Calculated properties

Mg on Al's site next to interstitial H in theta-Al2O3 (C2/m) (charge -1, spin 1/2, on the Al site with 6 O at a mean 1.93 Å, about C1 symmetry, nucleus: Al with 4 O at 1.77 to 1.79 Å and 1 H at 1.99 Å, 1.99 Å from the atom with the most spin) was studied in r2SCAN on HSE06 geometries (remark: this charge is never the stable one; the sign means little, as η is near 1), where its ²⁷Al C_Q equals 4.81 MHz.
The silicon–nitrogen complex (Si(Al)–Nᵢ) in wurtzite AlN (charge +1, spin 1/2, about Cs symmetry, nucleus: Al with 5 N at 1.85 to 2.20 Å, 2.2 Å from the atom with the most spin, mean of 2 alike) was studied in PBEsol on HSE06 geometries, where its ²⁷Al C_Q equals 12.0 MHz and its atomic spin population (Voronoi partitioning) equals 0.021 electrons.